* (2×1)-reconstructed Si(100) carrying one Cl on every dimer atom, etch step (*Si)SiCl3 → *SiCl + SiCl2(g) (SiCl2 leaving; once the site has reacted with 2 HCl), cell area 1.18 nm²: r²SCAN+rVV10 (remark: includes the strain of a crowded layer) r(Si-Cl) at the TS, bond formed 2.16 angstrom, interatomic Si-Cl distance in the activated complex (bond cleaved by the reaction) 2.86 angstrom, r‡(Si-Si), bond cleaved in the reaction 2.89 angstrom, lower bound on the imaginary frequency of the transition state 75 cm-1
* amorphous SiO2 with 4.1 OH per nm², etch step (*O)2SiF2 + HCl(g) → (*O)SiClF2 + *OH (HCl breaking the Si-O back bond; once the site has reacted with 1 HF), at a site where one Si atom starts bonded to F at 1.57, F at 1.58, O at 1.59, O at 1.61 Å, 1.45 nm² cell: r²SCAN+rVV10 (remark: one patch of a glass that a learned potential made; one site of one small amorphous model; the surface is metastable, as it has a lower form) r(Si-Cl) at the TS, bond formed 2.57 angstrom, r(O-H) at the TS, bond formed 1.11 angstrom, interatomic Cl-H distance in the activated complex (bond cleaved by the reaction) 1.69 angstrom, interatomic Si-O distance in the activated complex (bond cleaved by the reaction) 1.74 angstrom, lower bound on the imaginary frequency of the transition state 318 cm-1